{"compound": "LiH3NI", "space_group": "P2_1", "system": "neutral H-site vacancy (V(H)) (site 2 of 3), periodic cell with 48 atoms", "method": "PBEsol+SOC", "net spin moment of the cell [μB]": 0.992, "largest spin moment on one atom [μB]": 0.574, "largest orbital moment on one atom, in size [μB]": 0.009}
{"compound": "RbAgZnSe2", "space_group": "C2/m", "system": "Pb substituting for Ag, 1 in 6", "method": "PBEsol+SOC", "net spin moment of the cell [μB]": 0.940, "largest spin moment on one atom [μB]": 0.219, "largest orbital moment on one atom, in size [μB]": 0.086}
{"compound": "clinopyroxene MgGeO3", "space_group": "C2/c", "system": "Au substituting for Mg (site 2 of 2), 25% Au", "method": "r²SCAN", "net spin moment of the cell [μB]": 1, "largest spin moment on one atom [μB]": 0.495}
{"compound": "B4P3Sb", "space_group": "Amm2", "system": "neutral native Sb interstitial (Sb(i)), periodic cell with 64 atoms", "method": "r²SCAN", "remark": "doubtful: the moment doesn't fit the electron count, so bands are partly filled on this k-mesh", "net spin moment of the cell [μB]": 0.750, "largest spin moment on one atom [μB]": 0.129}
{"compound": "wolframite-type InVO4", "space_group": "P2/c", "system": "Al-on-vanadium substitution (Al(V)), 1 of 4 replaced", "method": "r2SCAN+D3(BJ)-ATM", "net spin moment of the cell [μB]": 2, "largest spin moment on one atom [μB]": 0.699}
{"compound": "Mn4SnO8", "space_group": "C2/m", "system": "neutral Mn vacancy (4-fold site), 26-atom cell", "method": "r²SCAN", "remark": "not the ground state", "net spin moment of the cell [μB]": 25, "largest spin moment on one atom [μB]": 3.717}
{"compound": "Cs2Ca2PAs", "space_group": "P4mm", "system": "Na-on-Ca substitution (Na(Ca)), 1 of 8 replaced", "method": "optB88-vdW", "net spin moment of the cell [μB]": 1, "largest spin moment on one atom [μB]": 0.084}
{"compound": "Mg8O2AsS5", "space_group": "Cm", "system": "far pair", "method": "AM05", "net spin moment of the cell [μB]": 2, "largest spin moment on one atom [μB]": 0.324}